Calculated properties

Task: estimate the r2SCAN+rVV10 result for 1H-MoTe$_2$ monolayer, free-standing, with one top-side Te point vacancy and one Ga atom (remark: not checked against measurements).
Answer: penetration barrier from above, relative to the landing site 3.46 eV and through-layer migration barrier for an atom landing on the lower face, relative to its landing site 1.79 eV

Q: What does ωB97X-D3(BJ) give for an intermediate formed when AlF$_3$ undergoes gas-phase ligand exchange with In(CH$_3$)$_3$ to yield Al(CH$_3$)F$_2$ and In(CH$_3$)$_2$F (singlet state, after bond formation but before bond cleavage)?
A: The aluminum–fluorine distance for the bond that the reaction cleaves is 1.75 Å, the Al-F Mayer bond order (bond broken by the reaction) is 0.75, the indium–carbon distance for the bond that the reaction cleaves is 2.47 Å, the In-C Mayer bond order (bond broken by the reaction) is 0.38, the Al-C bond distance (bond that forms during the reaction) is 2.04 Å and the aluminum-carbon bond order from Mayer analysis for the bond that the reaction forms is 0.78.

Q: What does r2SCAN on r2SCAN+rVV10 geometries give for a surface O atom (bonded to H and Zr, and to Hf of the adsorbate; 0.9 Å above the adsorbate-free surface's top heavy atom) beside intact adsorbed HfI4 on hydroxyl-covered monoclinic ZrO$_2$($\bar{1}$11) with a bridging OH density of 4.5 × 10¹⁴ cm⁻² (adsorbed at a surface density of 0.75 × 10¹⁴ per cm²) (remark: a bond of the surface opens)?
A: The Bader atomic charge q(O) in the electronic ground state is -1.31 e and the net Bader charge of the core-ionized oxygen atom, core-hole charge included is -0.87 e.

Task: estimate the RPBE on rescaled rev-vdW-DF2 geometries result for Ir_Si in NiSi(010) (Ni/Si-terminated, site depth 3.3 Å) (indices refer to a cell with b < a < c) (remark: the same calculation in rev-vdW-DF2 missed its lab check on pure metals).
Answer: substitution energy of Ir for Si relative to bulk Ir and bulk Si 1.23 eV and energy of segregation from the corresponding site 5.0 Å deep to this site (negative if favorable) -0.96 eV

Task: estimate the RPBE//r2SCAN+rVV10 result for the ligand transfer F* + BCl3 → Cl* + BFCl2, which hands Cl to a top Ga atom (originally bonded to 3 F and 2 O) on fluorinated beta-Ga$_2$O$_3$(010), 11.6 F/nm² (surface area of 1.37 nm² per cell) (remark: not checked against measurements; the surface is metastable, as it has a lower form).
Answer: energy of adsorption before the reaction step (negative if bound) -0.19 eV

Task: estimate the r2SCAN with half a core hole result for an O atom (neighbours Ga at 1.83 Å (which has 5 O), Zn at 2.09 Å (5 O), In at 2.10 Å (6 O)) in amorphous In-Ga-Zn-O (In:Ga:Zn = 2:3:1) (no defects, quench #5, broadening = 1 eV, energy calibrated to expt. ZnO peak) (remark: such values missed their lab check; a learned potential made the glass).
Answer: O K-edge onset energy (σ = 0.25 Mb) 531.37 eV, normalized first moment of the O K-edge XAS spectrum over 528–548 eV 538.83 eV, O K-edge XAS peak position (1st of 3 peaks) 534.7 eV, energy of the 2nd of 3 peaks in the O K-edge XANES 539.8 eV and energy of the 3rd of 3 peaks in the O K-edge XAS spectrum 541.4 eV

Task: estimate the LAK with a full core hole on r2SCAN geometries result for an O atom (of a hydroxyl; neighbours Ga at 1.89 Å (which has 4 O), Ga at 1.97 Å (5 O); H at 0.984 Å; 0.98 Å from the defect) at interstitial H (charge +1; as a hydroxyl; nearest metals Ga at 2.3 Å, Ga at 2.4 Å, In at 2.8 Å, Ga at 2.9 Å and In at 3.0 Å) in amorphous In-Ga-Zn oxide (In:Ga:Zn = 1:2:1) (1 eV broadening, energy scale calibrated to ZnO's measured peak) (remark: such values missed their lab check; a learned potential made the glass; includes a lasting rearrangement of the glass).
Answer: O K-edge onset energy (σ = 0.25 Mb) 534.24 eV, normalized first moment of the O K-edge XAS spectrum over 528–548 eV 539.30 eV, O K-edge XAS peak position (1st of 2 peaks) 537.2 eV and energy of the 2nd of 2 peaks in the O K-edge XANES 542.2 eV

Task: estimate the rev-vdW-DF2 result for dissociation of adsorbed MoF into adsorbed Mo and F on Si-terminated Mo$_3$Si(110) precovered with 14.8 Si per nm² (in-plane cell area 1.35 nm²) (remark: this method missed its lab check on clean surfaces' barriers; the layer has a lower arrangement that the search missed; the barrier may be too high, as the path starts above the reactants' lowest state; the saddle has no imaginary mode on a rigid slab; the surface itself rearranges; a lower path, on which other bonds change too, may exist).
Answer: transition-state destabilization relative to the clean surface, both energies referenced to the gas (positive = less stable) -0.57 eV

Task: estimate the HSE06-D3(BJ)//r2SCAN+rVV10 result for the reaction Pd(PMe3)* + PMe3(g) → Pd(PMe3)2* at a top Pd atom (originally bonded to 4 Cl) on α-PdCl2(110) (1.55 nm² cell) (remark: not checked against measurements; a state may be metastable).
Answer: reaction energy for uptake of the ligand -1.67 eV

Q: What does PBEsol on r2SCAN geometries give for vacancy-assisted Sc migration in ruthenium aluminide in Pm$\bar{3}$m (Al-site substitutional–vacancy pair, vacancy also on the Al site) (remark: not checked against measurements; a structure wasn't relaxed in its final electronic state; an upper bound; activation energies built on it missed their lab check)?
A: The E$_m$ (3D) is 3.37 eV and the highest saddle-point energy for solute jumps, relative to the most stable solute–vacancy pair is 3.00 eV.

Q: What does ωB97X-D3(BJ) give for the gas-phase protolysis Mo((CH3)3CN)2Cl2 + N2H4 → Mo((CH3)3CN)2(NH2NH)Cl + HCl?
A: The newly formed Mo–N bond distance in product 1 is 2.00 Å, the MBO(Mo–N) for the new bond in the first product is 1.25, the q_Mo (Hirshfeld, product 1) is 0.69 e, the new H–Cl bond length in the second product is 1.28 Å and the Mayer bond order between the newly bonded H and Cl atoms in the second product is 0.99.

Q: What does DFT (r2SCAN) give for a Ga atom (bonded to 5 O; 3.84 Å from the defect) at interstitial H (charge -1; as H on metal; nearest metals Ga at 1.6 Å, Ga at 1.6 Å, Ga at 2.5 Å, Ga at 3.1 Å and Ga at 3.3 Å) in amorphous In-Ga-Zn-O (In:Ga:Zn = 1:4:1) (remark: not checked against measurements; a learned potential made the glass; usually not the lowest form at this charge; includes a lasting rearrangement of the glass; without the cell's charged background, about 0.2 eV higher per unit of positive charge; with the core hole its sign may differ)?
A: The initial-state Ga 1s core-level shift (CLS) from the mean Ga binding energy in the defect-free film is 0.00 eV and the ΔE$_B$(Ga 1s, initial state) with respect to the same site in the defect-free cell is 0.03 eV.